First-principles data

Crystal	Space group	Functional	min(E_non-FM) − E_FM [meV per magnetic atom]
hexagonal Ta2Mn3Fe	P63/mmc	r2SCAN meta-GGA	-56